Simulation summary

When U2GeSe (space group C2/c) is calculated with r2SCAN+D4, the total magnetic moment per atom is 0.00 Bohr magnetons per atom.
When Li3Ta8Co8Ga3Sn5 (space group R3m) is calculated with TASK, the calculated Eg^dir − Eg (TASK) is 0.00 eV.
We ran r2SCANh on Ag2In2TeSe3 (space group C2) and found that its E_f is -0.54 eV atom⁻¹.
We ran r²SCAN on Na2LiAl13Te20 (space group P1) and found that its ρ_calc is 4.20 g/cm³, its energy relative to competing phases is 31 meV per atom and its E_coh is 3.29 eV atom⁻¹.